Calculated properties

## elementary step CH3CH(CH3)OH* → CH3CH(CH3)O* + H* on CO-covered Ru(0001) with 9.8 preadsorbed CO per nm², A = 1.02 nm²
rev-vdW-DF2 results
remark: the barrier may be too high, as the path starts above the reactants' lowest state
O-H distance in the transition state (breaking bond): 1.40 Å
magnitude of the transition state's imaginary frequency (rigid slab): 792 cm-1
net Bader charge on the adsorbate in the transition state: -0.09 e
zero-point correction to the forward barrier: -0.20 eV

## amorphous oxide with a metal composition of In:Ga:Zn = 1:1:2, In atom (bonded to 5 O at 2.10 to 2.16 Å), quenched sample no. 7, free of defects
r2SCAN results
remark: such values missed their lab check, which had only other elements; a learned potential made the glass
quadrupole coupling C_Q of ¹¹⁵In: 194 MHz
field-gradient asymmetry η: 0.66

## amorphous SiO2 surface carrying 4.1 × 10¹⁴ OH/cm², band of the Si-O stretch of O bonded to Hf and Si (mixed with the Si-O stretch of OH bonded to Si; the higher in wavenumber of 2 such; one mode per cell) at the reacting site after the step O-H* + (O)2Hf(C5H5)(NMe2)* → (O)3Hf(C5H5)* + HNMe2 (earlier: HfCp(NMe2)3 binds at O-H and loses NMe2 as HNMe2, then the grafted group loses NMe2 as HNMe2 to another O-H), simulation cell of 1.5 nm²
r²SCAN+rVV10 results
remark: not checked against measurements; one small patch, and a learned potential made the glass; the product may have lower forms
infrared intensity (per cell, field normal to the surface): 280 km/mol

## reaction Hf(NH3)Cp2Cl2* → Hf(NH2)Cp2Cl2* + H* on Hf/N-terminated HfN(100)
rev-vdW-DF2 results
remark: this method missed its lab check; the barrier may be far too high, as the path may not begin at the reactant's lowest pose; only an estimate, as no saddle converged
activation barrier from the adsorbed reactant: 0.49 eV

## aqueous-phase H3PO4 attack that cleaves the Zr–O bond of the Zr-silicate model cluster Zr(OSiH3)2(OH)-OSiH3, pathway with the entering group first bound to the metal, at 1 M etchant with 3 more explicit waters
LC-ωPBE-D3(BJ)/SMD//B3LYP-D4 results
remark: this method missed its lab check; the metal has fewer neighbors than in many solids, so may react far more easily than its film; the metal may hold too few waters; ωB97M-V's barriers on metals are below measured ones; forms with a further bridge, which can be much lower, were left out
Gibbs energy barrier at 25 °C (largest rise from the reactants or any minimum reached first): 53.7 kJ/mol
log10 of the Eyring rate per bond in s⁻¹ (25 °C, 1 mol/L of etchant): 3.4

## gaseous ZnCl(NC4H8), name: chloro(pyrrolidino)zinc
G0W0@ωB97X-D3(BJ)//ωB97X-D3(BJ) results
remark: not checked against measurements
binding energy of occupied level 14 (counted from the highest, with levels of like energy grouped): 19.2 eV
binding energy of occupied level 15 (counted from the highest, with levels of like energy grouped): 19.4 eV
binding energy of occupied level 16 (counted from the highest, with levels of like energy grouped): 23.2 eV
binding energy of occupied level 17 (counted from the highest, with levels of like energy grouped): 23.8 eV
binding energy of occupied level 18 (counted from the highest, with levels of like energy grouped): 24.4 eV
binding energy of occupied level 19 (counted from the highest, with levels of like energy grouped): 27.8 eV

## reaction Cu(hfac)(cod)(g) + Al(CH3)3(g) + 10 H2(g) → CuAl(s) + cod(g) + CH3CCH(g) + C2H4(g) + 3 CH4(g) + 2 H2O(g) + 6 HF(g), cod: 1,5-cyclooctadiene, hfac: hexafluoroacetylacetonate
rev-vdW-DF2 results
remark: this method missed its lab check, putting depositions too far uphill
electronic reaction energy: -5.03 eV
reaction free energy with each gas at 1 bar (200 °C): -5.93 eV
reaction free energy with each gas at 1 bar (300 °C): -6.39 eV
reaction free energy with each gas at 1 bar (400 °C): -6.82 eV

## SiOₓ (amorphous, x = 1.75, cell formula Si40O70), one triplet O2 molecule, at one cell's bottleneck, in a ring of 7 Si and 7 O atoms, centred 1.99 Å from the nearest atom of the undisturbed glass, closest contact O to O 2.49 Å
transition-state theory on r²SCAN+rVV10 results
remark: not checked against measurements; the glass is a bond-switching model; the search can miss sites where the gas takes an electron or reacts; may hold only below about 10^5 Pa; uncertain by an order of magnitude or more; a real film may be far more permeable
log10 of the permeability in mol/(m s Pa) (that cell's, dilute gas, 25 °C): -27.8

## H_i defect in amorphous Ga-Sn oxide, cation ratio Ga:Sn = 1:1, mean value over the sites
HSE06 (relaxed in HSE06) results
remark: a learned potential made the glass; not checked against measurements; the RPA puts such levels lower in energy
transition level below conduction band (+1/-1, counting only the hydride at -1): -0.99 eV

## the reaction cyclo[CCHCH2CHCCHCH2CH]* → cyclo[CCCH2CHCCHCH2CH]* + H* on Pt(111)
r²SCAN+rVV10//rev-vdW-DF2 results
remark: not checked against measurements
reaction energy (each species adsorbed separately): 0.05 eV

## H interstitial close to the Si(001)/HfSiO4 interface, 0.1 Å into the Si from interface 1, the upper (001) face of Si against HfSiO4, bonded to 1 O at charge +1, bonded to 1 Si at charge -1
HISS results
remark: one site in one model; a metastable level in HSE06; its rebonding leaves an atom further out short of a bond; its depth differs with its charge; the same calculation in HSE06 missed its lab check
transition level above valence band of Si (0/-1): 0.46 eV

## interstitial O in the subsurface of Si-terminated ZrSi2(021), axes c < a < b, the most weakly bound atom of an adsorbed layer of 9.8 O atoms/nm² (6 per cell), with the others left on the surface, most stable site 2.58 to 5.16 Å deep
RPBE on rescaled rev-vdW-DF2 geometries results
remark: the same calculation in rev-vdW-DF2 missed its lab check on pure metals
energy relative to O on the surface: 2.10 eV

## indium gallium zinc oxide (No. 10), (W_In–Mg_Zn) defect complex, Ga and Zn ordered in rows, charge +1, spin 1, on the In site with 6 O at a mean 2.19 Å, about C1 symmetry, nucleus: In with 6 O at 2.15 to 2.23 Å, 3.32 Å from the atom with the most spin
DD-PBE0 on HSE06 geometries results
remark: sensitive to the k-mesh; the isotropic part lacks core polarization
isotropic ¹¹⁵In hyperfine coupling a: 238 MHz
axial ¹¹⁵In hyperfine coupling b (A∥ = a + 2b): 2.64 MHz

## β-Si3N4(0001) with 6.0 NH2 and 6.0 NH per nm², etch step (*N)2SiF2 + HCl(g) + NH3(g) → (*N)SiClF2 + *NH + NH3(g) (HCl breaking the Si-N back bond, with NH3 as the proton's relay; once the site has reacted with 1 HF; the site also has a dative bond to *NH2), 1.50 nm² cell
HSE06-D3(BJ)//r²SCAN+rVV10 with a ωB97M-V cluster correction results
remark: r2SCAN+rVV10 missed its lab check on barriers; a higher saddle may lie on the way; other bonds change too; the saddle covers only a later part of the step
activation barrier (from the adsorbed state): 2.87 eV
transition-state energy (relative to the separated reactants): 1.31 eV

## phosphorus replacing a dangling-bond silicon atom back-bonded to three silicon atoms close to the Si(001)–Si2N2O interface, in the silicon, 1.0 Å away from interface 2
HSE06 results
remark: one site in one model; shallow levels aren't counted
stable charge across the gap of Si: 0.00 e

## diamond(100)-(2×1), with one H on each dimer atom, etch step (*C)2(*CH)CH + HCl(g) → (*C)2CHCl + *CH2 (HCl breaking the C-C dimer bond), 1.01 nm² cell
rev-vdW-DF2//r²SCAN+rVV10 results
remark: r2SCAN+rVV10 missed its lab check on barriers; a higher saddle may lie on the way; the saddle covers only a later part of the step
activation barrier (from the adsorbed state): 1.91 eV
transition-state energy (relative to the separated reactants): 1.77 eV
overall barrier (largest rise from any state to a later one): 1.91 eV

## hexagonal lanthanum sesquioxide (No. 164), (Sr_La–Si_La) defect complex, charge state 0
r2SCAN results
remark: such values missed their lab check
initial-state O 1s binding-energy shift from the perfect crystal (one atom 1.2 Å from the defect's centre): 0.49 eV
initial-state O 1s binding-energy shift from the perfect crystal (one atom 1.7 Å from the defect's centre): 0.38 eV
initial-state O 1s binding-energy shift from the perfect crystal (mean over 2 atoms 2.9 Å from the defect's centre): 0.49 eV
initial-state O 1s binding-energy shift from the perfect crystal (mean over 2 atoms 3.0 Å from the defect's centre): -0.15 eV
initial-state O 1s binding-energy shift from the perfect crystal (one atom 3.3 Å from the defect's centre, the lower in value of 2 sorts there): -0.10 eV
initial-state O 1s binding-energy shift from the perfect crystal (one atom 3.3 Å from the defect's centre, the higher in value of 2 sorts there): -0.03 eV

## amorphous oxide with a metal composition of In:Ga:Zn = 1:3:6, O atom (bonded to 1 Ga and 3 Zn at 1.82 to 2.07 Å), quenched sample no. 6, free of defects
r2SCAN results
remark: such values missed their lab check; a learned potential made the glass; the sign means little, as η is near 1
quadrupole coupling C_Q of ¹⁷O: -2.03 MHz
field-gradient asymmetry η: 0.98

## Ag segregated at the Σ3 (112)[1-10] symmetric tilt grain boundary in fcc Ir, 1 solute atom per 0.72 nm²
PBEsol results
remark: the same calculation in r2SCAN missed its lab check
segregation energy from a substitutional site in bulk Ir (negative if bound) (most stable site): -0.44 eV

## SrO-terminated tetragonal SrTiO3(001), hydroxylated and reconstructed, with bridging OH (two Sr each) and lattice OH, and F in place of 5.0 OH per nm², cell area 1.21 nm²
HSE06//r²SCAN+rVV10 results
shift of the vacuum level from the unmodified surface (against the potential deep in the slab): 1.37 eV

## gas-phase protolysis MoCp2Cl2 + HI → MoCpCl2I + CpH
ωB97X-D3(BJ) results
transition-state entropy at 298 K and 1 bar (relative to the separated reactants, singlet path, step 1 of 2): -167.7 J/(mol K)
zero-point contribution to the transition-state enthalpy (relative to the separated reactants, singlet path, step 1 of 2): 2.0 kJ/mol

## MFM capacitor at V = 0 (film: Pca21 Hf0.5Zr0.5O2 (001), both electrodes: TaN (111) with Ta termination), 8 cation planes thick, ordered alloy, rock-salt TaN strained to fit the film, abrupt single-domain model, polarization counted from cubic fluorite, with 1/2 O added for each outermost cation at its top interface, at the bottom electrode
PBEsol on r²SCAN+rVV10 geometries results
remark: the same calculation in r2SCAN+rVV10 missed its lab check; an electrode reconstructed; includes any change in the interface's bonding
change in the electron barrier on polarization switching (pointing away from the electrode minus toward it): -0.70 eV

## copper (No. 225), suspended (100)-oriented film, 1.07 nm in thickness,, 6-atomic-layer slab, ordered N adsorption on the top side at a coverage of 7.8 × 10¹⁴ atoms/cm²
RPBE on rescaled r²SCAN geometries results
remark: not checked against measurements
adsorption energy per N atom (against ½ N2, negative if bound, without zero-point energy): 0.58 eV

## gaseous SnClI2, name: chlorodiiodotin
binary-encounter-Bethe (BEB) theory on Hartree-Fock orbitals with an ωB97M-V threshold results
remark: this method missed its lab check
peak total electron-impact ionization cross section: 16.9 Å²

## first intermediate in the aqueous cleavage of the Si-Sb bond of SiH2(OH)-SbH2 (a cluster model of antimony-doped silicon) by acid hydrolysis with H3O⁺, 3 further explicit waters, etchant at 1 mol/L, associative path; at this point: with the bond whole
B3LYP-D4/C-PCM results
Si-Sb distance (bond to the leaving group): 2.615 Å

## elemental silicon, (Pt_Si–As_Si) defect complex, spin state with total moment 0 μB for defect charge +1 and 1 μB for defect charge 0
HSE06 results
remark: such values missed their lab check
relaxation energy (charge +1, from the geometry of charge 0): 0.13 eV
Huang Rhys factor (charge +1, from the geometry of charge 0): 6.4
effective phonon energy (charge +1, along the +1/0 configuration coordinate): 20 meV
relaxation energy (charge 0, from the geometry of charge +1): 0.12 eV
Huang Rhys factor (charge 0, from the geometry of charge +1): 6.2
effective phonon energy (charge 0, along the +1/0 configuration coordinate): 20 meV

## clean rutile TiO2 (110) surface, ordered monolayer of the carboxylic acid C13H10O2 (R-COOH → RCOO* + H*, R = biphenyl-4-yl, H* on a surface anion), packing density 5.23 molecules/nm², 2 per supercell
rev-vdW-DF2 results
remark: this kind of calculation missed its lab check; sensitive to the slab's thickness; such tilts were far too large; not every molecule is bonded to the surface; protons moved, so the layer isn't quite the equation's product
mean tilt of the tails from the surface normal: 1 degrees

## corundum (aluminum(III) oxide), (Hf_Al–Hf_Al) defect complex, charge +1, spin 1/2, about D3 symmetry, nucleus: Hf with 6 O at 2.01 to 2.15 Å, part of the defect and with the most spin, mean of 2 alike
r²SCAN on HSE06 geometries results
net spin on the atom (in its Voronoi cell): 0.335 electrons

## polar orthorhombic (space group No. 29) ZrO2 with Sr on 3.12% of cation sites, compensating V_O on 1.56% and uncompensated V_O on 3.12% of O sites, fully relaxed, one Zr31SrO61 special quasirandom structure (SQS), single-domain, x_1 along the long axis and x_3 along P, with P referenced to fluorite
LDA results
remark: not checked against measurements
elastic constant C11: 363 GPa
elastic constant C22: 356 GPa
elastic constant C33: 339 GPa
elastic constant C23: 124 GPa
elastic constant C13: 129 GPa
elastic constant C12: 155 GPa

## nickel monosilicide (No. 62), cleavage along the (110) plane, MnP type, b < a < c, corrugated cleavage with the two halves interlocking by 0.40 Å, Si-terminated on both sides
r2SCAN results
remark: not checked against measurements
relaxed work of separation (both faces together, in the 1×1 cell): 3.78 J/m²

## gallium mononitride, (Mn_Ga–F_N) defect complex, charge +1, spin 5/2, about Cs symmetry, nucleus: Ga with 4 N at 1.92 to 1.96 Å, 3.08 Å from the atom with the most spin, mean of 2 alike
HSE06 results
remark: the isotropic part lacks core polarization
isotropic ⁶⁹Ga hyperfine coupling a: 6.17 MHz
axial ⁶⁹Ga hyperfine coupling b (A∥ = a + 2b): 0.67 MHz

## wet-etch step in which aqueous F⁻ breaks the Nb-O bond of the Nb2O5 cluster model NbO(OH)2-ONbO(OH)2, pathway with the entering group first bound to the metal, at 1 M etchant with 3 more explicit waters
ωB97M-V/SMD//B3LYP-D4 results
remark: this method missed its lab check; includes the metal's uptake of water; the metal may hold too few waters; forms with a further bridge, which can be much lower, were left out
Gibbs energy of the reactant complex relative to the separated reactants (25 °C): -21.1 kJ/mol
Gibbs energy of the first transition state relative to the separated reactants (Nb-F forms, 25 °C): -16.8 kJ/mol
Gibbs energy of the intermediate relative to the separated reactants (with the bond whole and a new group other than water on the metal, 25 °C): -61.2 kJ/mol
Gibbs energy of the product complex relative to the separated reactants (25 °C): -27.9 kJ/mol